We ran PBEsol ΔSCF on r²SCAN+rVV10 geometries on a surface Hf atom (bonded to 5 F and O, and to Cl of the adsorbate; 1.7 Å below the adsorbate-free surface's top heavy atom) beside reacted SiCl4 (split into Cl3Si (on O) and Cl (on Hf)) on amorphous HfO<sub>2</sub> with a surface fluorine density of 6.7 nm⁻² (surface concentration Γ = 0.84 nm⁻²) (remark: its lab check passed, but had no case like this; one small patch, and a learned potential made the glass; the surface is metastable, as it has a lower form; other products may be lower; less sure for a transition metal in a compound) and found that its Hf 4f7/2 binding energy shift relative to the substrate peak is 1.07 eV.